First-principles data

a-Si₃N₄ slab terminated by NH₂ (4.3 nm⁻²) and NH (4.3 nm⁻²), inhibitor layer of CF3COOH (bound by CF3COOH + NH2* → C2O2F3* + NH3), lateral cell area 1.16 nm², 0.9 molecules per square nanometre
functional: r2SCAN+rVV10
remark: one patch of a glass that a learned potential made; the slab has a lower form
van der Waals surface coverage: 0.18
maximum pinhole diameter: 9.2 angstrom
average adsorbate height above the surface (to the top atom of each molecule): 2.6 angstrom

the aqueous half-reaction [RuO4]⁻ + H2O + e⁻ ⇌ [RuO3(OH)2]²⁻
functional: LC-ωPBE-D3(BJ)/SMD//B3LYP-D4 with no outer waters and a literature proton hydration energy
remark: the same calculation in ωB97M-V/SMD missed its lab check; the method's mean absolute error on like measurements is 0.44 V
standard reduction potential vs. SHE: 0.51 V

the gas-phase dissociation ZnMe(dmae) → Zn(dmae) + CH3, dmae: 2-dimethylaminoethoxo
functional: PBE0-D3(BJ)//ωB97X-D3(BJ)
remark: not checked against measurements
bond dissociation energy D_0: 3.10 eV

initially clean bixbyite In₂O₃(111) with 6.8 O atoms per nm² each replaced by 2 Cl, removal of one surface atom as InCl3(g), periodic surface cell, 1.78 nm² in area
functional: r2SCAN+rVV10
remark: not checked against measurements; a rebuilt layer, which a real surface needn't reach; an upper bound
energy required for removal at the least strongly held site found, any ligands being taken from the surface: 1.34 eV

sinoite (disilicon dinitride oxide), titanium at the silicon position, charge -2, spin 1, about C1 symmetry, nucleus: Si with 3 N at 1.64 to 1.76 Å and 1 O at 1.65 Å, 2.98 Å from the atom with the most spin, mean of 2 alike
functional: DD-PBE0 on HSE06 geometries
remark: this charge is never the stable one; the ground state is unsure
net unpaired spin inside the atomic Voronoi polyhedron: 0.018 electrons

a-InGaZnO₄ with OH coverage of 6.9 nm⁻², surface Zn atom (bonded to 4 O, and to F of the adsorbate; 1.3 Å below the adsorbate-free surface's top heavy atom) beside reacted F2 (split into F (on Ga and Zn) and F (on Ga)), surface coverage 0.86 nm⁻²
functional: r2SCAN+rVV10
remark: one small patch, and a learned potential made the glass; the surface is metastable, as it has a lower form; other products may be lower
d_min(Zn–O): 1.95 angstrom
longest Zn-O bond distance: 2.10 angstrom
interatomic distance of the Zn-F bond (substrate to adsorbate): 2.09 angstrom

perovskite SrHfO₃ supercell of 8 formula units with 1 Hf replaced by Sr and 1 O removed, most favorable arrangement found, cell and ions relaxed, space group P1, pseudo-cubic axes with a ≤ b ≤ c, monodomain fixed-strain response at 0 K
functional: DFT (LDA)
remark: the same calculation in r2SCAN+rVV10 missed its lab check
isotropic average of the static dielectric tensor: 26.9
static dielectric constant along a: 26.0
static ε_r along b: 28.2
c-axis static dielectric constant: 26.5

wurtzite AlN with Zn on 16.7% of the cation sites and Si on 16.7% of the cation sites, (0001) film at +3% biaxial strain, one quasi-random Al32Zn8Si8N48 cell
functional: DFT (LDA)
remark: not checked against measurements
clamped static relative permittivity perpendicular to the c axis: 9.65
static dielectric constant parallel to c at constant strain, ε_∥^S: 10.68

polar orthorhombic (Pca21) ZrO2 with Ba on 3.12% of the cation sites and compensating vacancies on 1.56% of the O sites, (001) film at -1% biaxial strain, one quasi-random Zr31BaO63 cell
functional: HSE06 on r2SCAN+rVV10 geometries
remark: not checked against measurements
calculated electronic band gap (counting any defect levels): 5.3 eV

amorphous indium-zinc oxide (5:1 In:Zn), O atom (bonded to 4 In and 1 Zn at 2.03 to 2.58 Å), sample 2, generated by quenching, no defect introduced
functional: DFT-r2SCAN
remark: such values missed their lab check; a learned potential made the glass
¹⁷O NMR quadrupolar coupling parameter C_Q: -0.76 MHz
electric-field-gradient (EFG) asymmetry η: 0.64

O₂ adsorbed on bare TiSi₂(001), Strukturbericht type C54, molecular adsorption, coverage 0.64 nm⁻²
functional: RPBE
remark: the thin slab distorts; the surface is metastable, as it has a lower form; at best metastable, as a reacted form is lower in r2SCAN+rVV10
shortest O-Ti bond length between adsorbate and surface: 1.92 angstrom

HCOO on Ir(211)
functional: rev-vdW-DF2
remark: this method missed its lab check
formation energy (gas-phase references: H₂O, CH₄, H₂): 0.42 eV

two-atom system of uncharged V and Ag in free space, head-on approach along the lowest potential curve found, at the stated c.m. energy
functional: scalar-relativistic r2SCAN
remark: not checked against measurements; r2SCAN's free V atom has a configuration that isn't the lowest in CCSD(T)
turning-point distance for a collision energy of 1 eV: 1.925 angstrom
turning-point distance for a collision energy of 3 eV: 1.795 angstrom
turning-point distance for a collision energy of 10 eV: 1.568 angstrom
turning-point distance for a collision energy of 30 eV: 1.325 angstrom
turning-point distance for a collision energy of 100 eV: 1.049 angstrom
turning-point distance for a collision energy of 300 eV: 0.816 angstrom

bare Mo(110) slab, surface Mo atom (bonded to 10 Mo, and to O of the adsorbate; level with the adsorbate-free surface's top heavy atom) beside intact adsorbed MoO2Cl2, surface coverage 0.89 nm⁻²
functional: r2SCAN ΔSCF on r2SCAN+rVV10 geometries
remark: its lab check passed, but had no case like this; partly dissociated, with a bond stretched by over 18%; at best metastable, as a reacted form is lower
Mo 3d5/2 BE (vs. E_F, one-point calibration to experiment): 227.93 eV
ΔBE(Mo 3d5/2) vs. the substrate peak: 0.03 eV
initial-state contribution to the substrate-referenced molybdenum 3d5/2 binding-energy shift: 0.13 eV
ΔBE_final(Mo 3d5/2) vs. substrate peak: -0.10 eV

the gas-phase reaction SiH3(OiPr) → SiH4 + Me2CO
functional: PBE0-D3(BJ)
absolute value of the TS imaginary frequency: 746 cm⁻¹
interatomic distance between carbon and hydrogen in the transition state, for the bond that breaks: 1.503 angstrom
interatomic distance between silicon and oxygen in the transition state, for the bond that breaks: 2.026 angstrom
interatomic distance between silicon and hydrogen in the transition state, for the bond that forms: 1.597 angstrom

gaseous VI, name: vanadium monoiodide
functional: PBE0-D3(BJ)//ωB97X-D3(BJ)
remark: not checked against measurements; not a one-electron transition, so may not be a spectrum's first strong band
ionisation energy (vertical): 7.36 eV